| formula | symmetry | theory | CBM effective mass [m_0] |
|---|---|---|---|
| Rb2Zr(IO3)6 | #148 | DFT (r2SCAN) | 2.60 |
| wurtzite-stannite Ag2ZnGeS4 | - | DFT (r2SCAN) | 0.21 |
| KLuPo2 | #166 | r2SCAN+rVV10 | 0.45 |
| Li2MgTiO4 | #119 | DFT (r2SCAN) | 0.85 |
| C30H18N6 | #2 | r2SCAN+rVV10 | 20.00 |
| LiAgSrCl4 | Imma | r2SCAN+rVV10 | 0.50 |
| Pb3Po2I2 | #12 | r2SCAN+rVV10 | 0.23 |
| monoclinic K3Co(CN)6 | - | DFT (r2SCAN) | 32.00 |
| alpha-PbNi(SeO3)2 | - | r2SCAN+U | 1.90 |
| TlHg2InF8 | #2 | DFT (r2SCAN) | 2.10 |
| CuNO3 | R-3c | DFT (r2SCAN) | 2.10 |
| KCoO2 | I-42d | r2SCAN+U | 2.20 |
| RbYZnSe3 | #63 | r2SCAN+rVV10 | 0.60 |
| CdTeO4 | #13 | DFT (r2SCAN) | 0.27 |
| Ca2GaSbO6 | #14 | DFT (r2SCAN) | 0.47 |
| PbInAlCl6 | P312 | r2SCAN+rVV10 | 0.91 |
| KCaBeF5 | C2/c | DFT (r2SCAN) | 0.63 |
| Ba2SeS | #166 | r2SCAN+rVV10 | 0.43 |
| Li2CdGeCl6 | R3 | DFT (r2SCAN) | 1.10 |
| Ca2UMoO6 | #146 | r2SCAN+U | 3.10 |
| LiAc3Ti2O9 | #164 | DFT (r2SCAN) | 1.50 |
| Sr2CrF8 | #12 | r2SCAN+U | 17.00 |
| Bi3Mn4O12(NO3) | #149 | r2SCAN+U+rVV10 | 6.90 |
| SrHfS3 | #11 | DFT (r2SCAN) | 0.56 |